Computed values

[r²SCAN] Sr2IrO3 (space group Immm): ħω_p = 3.36 eV, r.m.s. Fermi speed = 5.17 ×10⁵ m/s, ρ·λ = 22.8 ×10⁻¹⁶ Ω m², ħω_p,min = 0.12 eV, maximum plasma energy ħω_p = 5.77 eV, product of resistivity and electron mean free path along the most favourable axis = 7.72 ×10⁻¹⁶ Ω m²
[r²SCAN] Zr2ZnGe2 (space group C2/m, monoclinic): ħω_p = 2.06 eV, r.m.s. Fermi speed = 3.56 ×10⁵ m/s, ρ·λ = 46.9 ×10⁻¹⁶ Ω m², ħω_p,min = 1.67 eV, maximum plasma energy ħω_p = 2.43 eV, product of resistivity and electron mean free path along the most favourable axis = 34.2 ×10⁻¹⁶ Ω m²
[r²SCAN] ThGaAl (space group P-6m2, hexagonal): ħω_p = 2.05 eV, r.m.s. Fermi speed = 4.37 ×10⁵ m/s, ρ·λ = 54.8 ×10⁻¹⁶ Ω m², ħω_p,min = 1.95 eV, maximum plasma energy ħω_p = 2.10 eV, product of resistivity and electron mean free path along the most favourable axis = 51.6 ×10⁻¹⁶ Ω m²
[r²SCAN] Hf2Ni9As (space group P4/mmm, tetragonal): ħω_p = 1.96 eV, r.m.s. Fermi speed = 2.38 ×10⁵ m/s, ρ·λ = 32.0 ×10⁻¹⁶ Ω m², ħω_p,min = 1.06 eV, maximum plasma energy ħω_p = 2.28 eV, product of resistivity and electron mean free path along the most favourable axis = 23.6 ×10⁻¹⁶ Ω m²
[r²SCAN] Mg3Au2Zn (space group P4/mmm, tetragonal): ħω_p = 7.79 eV, r.m.s. Fermi speed = 12.3 ×10⁵ m/s, ρ·λ = 10.3 ×10⁻¹⁶ Ω m², ħω_p,min = 7.20 eV, maximum plasma energy ħω_p = 8.07 eV, product of resistivity and electron mean free path along the most favourable axis = 9.81 ×10⁻¹⁶ Ω m²
[r²SCAN] L10 NiCu: ħω_p = 6.41 eV, r.m.s. Fermi speed = 4.44 ×10⁵ m/s, ρ·λ = 6.20 ×10⁻¹⁶ Ω m², ħω_p,min = 6.17 eV, maximum plasma energy ħω_p = 6.53 eV, product of resistivity and electron mean free path along the most favourable axis = 5.81 ×10⁻¹⁶ Ω m²
[r²SCAN] ZrTa2C3 (space group Immm, orthorhombic): ħω_p = 6.81 eV, r.m.s. Fermi speed = 8.68 ×10⁵ m/s, ρ·λ = 9.50 ×10⁻¹⁶ Ω m², ħω_p,min = 6.46 eV, maximum plasma energy ħω_p = 7.06 eV, product of resistivity and electron mean free path along the most favourable axis = 8.82 ×10⁻¹⁶ Ω m²
[r²SCAN] Y3HgCd3Ga2 (space group P-62m, hexagonal): ħω_p = 2.82 eV, r.m.s. Fermi speed = 4.66 ×10⁵ m/s, ρ·λ = 31.2 ×10⁻¹⁶ Ω m², ħω_p,min = 2.47 eV, maximum plasma energy ħω_p = 3.41 eV, product of resistivity and electron mean free path along the most favourable axis = 22.6 ×10⁻¹⁶ Ω m²
[r²SCAN] La6CoIn (space group C2/m, monoclinic): ħω_p = 2.33 eV, r.m.s. Fermi speed = 2.69 ×10⁵ m/s, ρ·λ = 26.3 ×10⁻¹⁶ Ω m², ħω_p,min = 2.20 eV, maximum plasma energy ħω_p = 2.51 eV, product of resistivity and electron mean free path along the most favourable axis = 22.9 ×10⁻¹⁶ Ω m²
[r²SCAN] Nb2W3Mo2 (space group C2/m, monoclinic): ħω_p = 6.75 eV, r.m.s. Fermi speed = 8.06 ×10⁵ m/s, ρ·λ = 9.21 ×10⁻¹⁶ Ω m², ħω_p,min = 6.36 eV, maximum plasma energy ħω_p = 7.10 eV, product of resistivity and electron mean free path along the most favourable axis = 8.48 ×10⁻¹⁶ Ω m²
[r²SCAN] Y3Ni2PtIn3 (space group P-62m, hexagonal): ħω_p = 3.76 eV, r.m.s. Fermi speed = 3.46 ×10⁵ m/s, ρ·λ = 14.6 ×10⁻¹⁶ Ω m², ħω_p,min = 3.21 eV, maximum plasma energy ħω_p = 4.67 eV, product of resistivity and electron mean free path along the most favourable axis = 9.13 ×10⁻¹⁶ Ω m²
[r²SCAN] Rh2Ir3 (space group I4/mmm, tetragonal): ħω_p = 9.26 eV, r.m.s. Fermi speed = 6.70 ×10⁵ m/s, ρ·λ = 4.05 ×10⁻¹⁶ Ω m², ħω_p,min = 8.62 eV, maximum plasma energy ħω_p = 9.56 eV, product of resistivity and electron mean free path along the most favourable axis = 3.74 ×10⁻¹⁶ Ω m²